DFT results

In the lab, Bi3O4Cl (phase not stated) shows a band gap of 2.8 eV. HSE06 predicts that Bi3O4Cl in P4/mmm has a theoretical energy gap of 1.89 eV.
r2SCAN+rVV10 gives RbPbBr₃ in R3̄, #148 a magnetization M of 0.00 μB per atom.
r2SCAN gives HfIr2Pd in P4/mmm a mass density of 18.01 g cm⁻³, a cohesion energy of 6.95 eV per atom and a density of states at the Fermi level of 0.56 per eV per atom.
r2SCAN gives Hg₂ThOF₆ in Fd3̄m, #227 a mean atomic volume of 14.9 Å^3/atom.
r2SCAN gives V₂NiAl₇ in I4/mmm, #139 a bulk modulus K of 137 GPa.
PBE predicts that Th₂Co₁₅Cu₂ in R3̄m, #166 has a mass density of 9.86 g cm⁻³, an energy above the convex hull of competing phases of 28 meV per atom, a cohesion energy of 5.08 eV per atom and a density of states at the Fermi level of 1.22 per eV per atom.
DD-r2SCANH with spin-orbit coupling gives LuBiF₆ in P6̄, #174 a theoretical energy gap of 7.53 eV.
PBE gives Li₈MgGe in R3̄m, #166 a mean atomic volume of 17.9 Å^3/atom.